* alpha-germanium, substitutional Fe atom (FeGe), most stable configuration of each charge state: r2SCAN relaxation volume (charge -2, Fermi level at the valence band top) 1.6 Å³, relaxation volume (charge -2, Fermi level at the conduction band bottom) -13.3 Å³, slope of the formation energy with tensile biaxial strain in the (001) plane (charge -2, Fermi level at the valence band top, minimum over orientations) -19 meV/%, slope of the formation energy with tensile biaxial strain in the (001) plane (charge -2, Fermi level at the valence band top, maximum over orientations) 10 meV/%, slope of the formation energy with tensile strain under uniaxial stress along [110] (charge -2, Fermi level at the valence band top, minimum over orientations) -9 meV/%, slope of the formation energy with tensile strain under uniaxial stress along [110] (charge -2, Fermi level at the valence band top, maximum over orientations) 5 meV/%
* aqueous Si-O scission with HF₂⁻ as the etching species (SiF₃-OSiH₃ cluster for SiO₂), 6 additional explicit water molecules, 1 M etchant, associative pathway, not the lowest path found: r2SCAN-D4/SMD//B3LYP-D4 (remark: this method missed its lab check; rough, as a constrained structure stands in for a saddle) Gibbs energy barrier at 25 °C (largest rise from the reactants or any minimum reached first) 36.6 kJ/mol
* silicon (Fd3̄m), cleavage fracture on a (111) plane decorated with Ge_Si substitutional defects, 1 Ge per 2 primitive in-plane unit cells (planar density 3.9 × 10¹⁴ cm⁻²), electrically neutral cell, cleaved between layers initially 2.36 Å apart, Ge on the relaxed fracture surface: r2SCAN (remark: may depend on the slab's thickness; may be a surface state) depth of the highest filled level below the vacuum level (of the face with Ge) 5.06 eV
* loss of SiH₃ from adsorbed SiH₃CH₃, giving CH₃* and SiH₃*, on Si-terminated NiSi₂(111) already carrying 5.2 CH₂CHCH₂ per nm², in-plane cell area 1.15 nm²: optB88-vdW//rev-vdW-DF2 (remark: the same calculation in rev-vdW-DF2 missed its lab check on clean surfaces' barriers; the layer has a lower arrangement that the search missed; the barrier may be too high, as the path starts above the reactants' lowest state; the layer rearranges into a higher form than its reference, and a lower one may exist; the search may have missed a lower arrangement of the layer) energy of the transition state relative to the gas-phase reactant 3.11 eV
* wurtzite beryllium oxide (P6₃mc), B–Li defect pair (BBe–LiBe), charge 0, atom: B with 4 O at 1.45 to 1.53 Å, part of the defect: HSE06 ΔSCF on r2SCAN geometries (remark: such values missed their lab check, which had only other elements) core-level B 1s binding-energy shift (relative to B on Be's site at charge +1) -0.75 eV
* 4H-silicon carbide (P6₃mc), substitutional La impurity at the C site (LaC), 4H crystal, +3 charged defect, La relaxes away from the C h-site: PBEsol (remark: from a small supercell, whose images affect the defect strongly) distance from La to Si (the 4th nearest Si among the neighbors of La and of its starting site) 2.82 Å, stretching force constant between La and Si (the 4th nearest Si among the neighbors of La and of its starting site) 6.9 eV/Å²
* Si(OH)₃–OSiH₃ + H₃O⁺(aq) (Si–O acid hydrolysis, SiO₂ cluster model), microsolvated by 6 extra waters, 1 mol/L etchant, associative route: ωB97M-V/SMD//B3LYP-D4 (remark: this method missed its lab check; the change with temperature is unreliable; probably too high, as the hydronium must stay beside the bond) Gibbs energy barrier at 80 °C (largest rise from the reactants or any minimum reached first) 83.9 kJ/mol, log10 of the Eyring rate per bond in s⁻¹ (80 °C, 1 mol/L of etchant) 0.5, Gibbs energy barrier at 160 °C (largest rise from the reactants or any minimum reached first) 99.9 kJ/mol, log10 of the Eyring rate per bond in s⁻¹ (160 °C, 1 mol/L of etchant) 0.9
* HfO2 (Pca21), C on O's site next to N on O's site, charge 0, spin 1/2, on the O site with 4 Hf at a mean 2.18 Å and the O site with 4 Hf at a mean 2.18 Å, about C1 symmetry, nucleus: Hf with 6 O at 2.02 to 2.25 Å and 1 N at 2.53 Å, 3.6 Å from the atom with the most spin: HSE06 (remark: the electron may be partly the host's own; the isotropic part lacks core polarization) isotropic ¹⁷⁷Hf hyperfine coupling a 30.4 MHz, axial ¹⁷⁷Hf hyperfine coupling b (A∥ = a + 2b) 2.72 MHz
* Hf in place of one Sc atom in the top plane of the Sc-terminated ScSi(010) surface, axes c < a < b: rev-vdW-DF2 (remark: run without spin, though it may be magnetic) height of Hf above the clean surface's top atoms -0.10 Å, displacement of Hf from the lattice site 0.10 Å, distance from Hf to the nearest Si 2.71 Å, distance from Hf to the nearest Sc 3.11 Å, Bader charge of Hf 1.07 e, largest displacement of a host atom 0.03 Å
* gas-phase dissociative ionization e⁻ + Mg(OH)(Me-amd) → Mg(Me-amd)⁺ + OH + 2 e⁻, Me-amd: N,N'-dimethylacetamidinato: CCSD(T)//ωB97X-D3(BJ) (remark: not checked against measurements) thermochemical threshold energy at 0 K 10.76 eV
* gaseous As(NMe2)3, name: tris(dimethylamino)arsine: binary-encounter-Bethe (BEB) theory on G0W0 levels//ωB97X-D3(BJ) (remark: not checked against measurements) electron energy at the peak of the ionization cross section 72 eV
* step Ru(acac)2(CO)₂* → Ru(CH₃C(O)CHC(CH₂)O)(acac)(CO)₂* + H* on an Ru(0001) slab carrying 5.0 preadsorbed CH₃ per nm², 1.59 nm² cell, acac: acetylacetonate: rev-vdW-DF2 C-H distance in the transition state (breaking bond) 1.42 Å, magnitude of the transition state's imaginary frequency (rigid slab) 746 cm-1, net Bader charge on the adsorbate in the transition state -1.18 e, zero-point correction to the forward barrier -0.13 eV
* amorphous mixed oxide of indium, gallium and zinc in the atomic proportions 2:1:1, O atom (neighbours Ga at 1.84 Å (which has 4 O), Ga at 1.92 Å (5 O), In at 2.09 Å (3 O); 3.46 Å from the defect) at an O vacancy holding one H (charge 0; as H on metal; the missing O was bonded to 2 In and 1 Ga; nearest metals In at 1.7 Å, Ga at 2.0 Å, In at 2.2 Å, Zn at 3.8 Å and In at 3.9 Å): LAK on r2SCAN geometries (remark: a learned potential made the glass; it may ionize in a larger cell; this form is never the stable one in HSE06) net s spin on the atom (in its PAW sphere) 0.004 electrons, net p spin on the atom (in its PAW sphere) 0.048 electrons
* amorphous mixed oxide of indium, gallium and zinc in the atomic proportions 2:3:1, Ga atom (bonded to 5 O; to 4 O without the defect; 3.92 Å from the defect) at interstitial H (charge -1; as a hydroxyl; nearest metals Zn at 2.3 Å, Zn at 2.4 Å, In at 2.6 Å, Ga at 2.6 Å and Ga at 2.7 Å): r2SCAN (remark: such values missed their lab check; a learned potential made the glass; metals trap two of the electrons, and in HSE06 such forms are almost never as stable as charge +1; includes a lasting rearrangement of the glass; the sign means little, as η is near 1) quadrupole coupling C_Q of ⁷¹Ga -15.8 MHz, field-gradient asymmetry η 0.98
* amorphous In-Ga-Zn oxide (In:Ga:Zn = 3:2:1), O atom (bonded to 2 In and 1 Ga; 3.67 Å from the defect) at an O vacancy (charge 0; the missing O was bonded to 2 In and 1 Ga; nearest metals In at 1.5 Å, In at 1.8 Å, Ga at 2.2 Å, In at 3.6 Å and Ga at 3.7 Å): r2SCAN (remark: such values missed their lab check; a learned potential made the glass; the structure isn't a minimum in HSE06; the sign means little, as η is near 1) quadrupole coupling C_Q of ¹⁷O -3.23 MHz, field-gradient asymmetry η 0.99
* silicon carbodiimide nitride (Aea2), substitutional Ir impurity at the Si site (IrSi): HSE06 highest stable charge 1 e
* Si–H oxidation in Si(SiH₃)₃–H (Si cluster model) by H₂O₂(aq), without additional explicit water molecules, one-step (concerted) oxidation, etchant at 1 M: ωB97M-V/SMD//B3LYP-D4 (remark: this method missed its lab check; a closed shell was kept, though an open one is lower; probably too high, as this functional overestimates saddles with a long O-O bond) Gibbs energy of the transition state relative to the separated reactants (Si-O forms, H-O forms, Si-H breaks, O-O breaks and H transfer, 25 °C) 185.0 kJ/mol
* zinc blende Al₀.₇₅Sc₀.₂₅N co-doped with 2.08% Zn and 2.08% Zr on the cation sites, zero external stress, random alloy modelled by one Al₃₄Sc₁₂ZrZnN₄₈ SQS: r2SCAN (remark: not checked against measurements) lattice constant a 4.513 Å
* post-reaction complex for the gas-phase ligand metathesis Nb(CH₃O)₅ + Zn(C₂H₅)₂ → Nb(C₂H₅)(CH₃O)₄ + Zn(C₂H₅)(CH₃O), total electron spin 0: PW6B95-D3(BJ)//ωB97X-D3(BJ) (remark: not checked against measurements) enthalpy at 298 K relative to the separated reactants -70.2 kJ/mol
* monolayer of In₂S₂Se adopting the α-In₂Se₃ structure, layer sequence Se–In–S–In–S from top to bottom, AbBaC polar variant, separately relaxed lattice constant, reference polar form with tetrahedral metal at the bottom: LDA (remark: not checked against measurements) energy relative to the polar form 8.16 meV per 5-atom cell
* In-Zn-O in the amorphous phase (In:Zn at. ratio 5:1), In atom (neighbours O at 2.09, 2.15, 2.15, 2.19, 2.20 and 2.22 Å; nearest metal In at 3.07 Å; 2.77 Å from the defect) at interstitial H (charge +1; as a hydroxyl; nearest metals In at 2.6 Å, In at 2.6 Å, In at 2.6 Å, In at 2.8 Å and Zn at 2.8 Å): r2SCAN (remark: not checked against measurements; a learned potential made the glass; includes a lasting rearrangement of the glass; without the cell's charged background, about 0.2 eV higher per unit of positive charge; with the core hole its sign may differ) initial-state In 1s binding-energy shift (relative to its element's mean in the defect-free film) -0.40 eV, initial-state In 1s binding-energy shift (relative to the same atom without the defect) -0.26 eV
* zinc-blende gallium phosphide, S–S defect pair (SP–SP), charge +1, spin 1/2, about C2v symmetry, nucleus: S with 4 Ga at 2.38 to 2.53 Å, part of the defect, 2.53 Å from the atom with the most spin, mean of 2 alike: PBEsol on HSE06 geometries (remark: this charge is never the stable one; the isotropic part lacks core polarization) isotropic ³³S hyperfine coupling a 103 MHz, axial ³³S hyperfine coupling b (A∥ = a + 2b) 4.94 MHz
* an O vacancy with added N near the interface of amorphous Al2O3 on amorphous InGaZnO4, 6.6 Å into the amorphous InGaZnO4 from interface 2: HSE06 (remark: one site in one model; a metastable level; the glass itself may hold the carrier; includes a wider rearrangement of the stack; its depth differs with its charge; this method missed its lab check) transition level above valence band of amorphous InGaZnO4 (+1/0) 1.86 eV
* amorphous mixed oxide of indium, gallium and zinc in the atomic proportions 1:1:2, O atom (bonded to 1 In, 1 Ga and 2 Zn; 2.92 Å from the defect) at an O vacancy (charge +2; the missing O was bonded to 4 In; nearest metals In at 2.3 Å, In at 2.4 Å, In at 2.4 Å, Zn at 2.8 Å and In at 3.3 Å): HSE06 on r2SCAN geometries (remark: such values missed their lab check; a learned potential made the glass; includes a lasting rearrangement of the glass) quadrupole coupling C_Q of ¹⁷O -3.54 MHz